Calculated properties

We ran DFT-PBE on the barium silver antimonide BaAg4Sb2 (space group R-3m) and found that its average DOS within approximately ±0.4 eV of the Fermi level is 0.172 states/eV per atom.

We ran DFT-HSE06 on the (010) ordered Si0.25Ge0.75 surface (space group Imm2) (6.5 Å layer with hydrogen surface passivation) and found that its theoretical direct band gap is 1.580 eV.

We ran PBE+D3(BJ) on AlBP2 (space group P-4m2) and found that its volume per atom is 16 A^3/atom.

We ran DFT-PBEsol on Sn2CSi5 (space group Cmm2) and found that its lattice parameter a is 7.566 angstrom, its unit cell dimension b is 7.748 angstrom and its c lattice constant is 5.517 angstrom.